amorphous SiO2 slab bearing 4.1 OH per square nanometer of surface, band of the antisymmetric deformation of CH3 bonded to N (mixed with the antisymmetric deformation of CH3 bonded to C; scissor of CH2 bonded to C and N; 4 modes per cell) at the reacting site before the step (O)2Hf(NEtMe)2* + H2O → (O)2Hf(NEtMe)(OH)* + HNEtMe (earlier: Hf(NEtMe)4 binds at O-H and loses NEtMe as HNEtMe, then the grafted group loses NEtMe as HNEtMe to another O-H), in-plane cell area of 1.5 nm² by r2SCAN+rVV10 (remark: not checked against measurements; one small patch, and a learned potential made the glass) => infrared intensity (per cell, field normal to the surface) 6.3 km/mol